Calculated properties

Formula; Space group; Case; Theory; Remark; Enthalpy of formation [eV atom⁻¹]
MnCuCo4Sn2; P4/mmm; superlattice with a 1 + 1 repeat; vdW-DF2; doubtful: it relaxed to a cell whose proportions differ from the given one's by over 8%; 0.20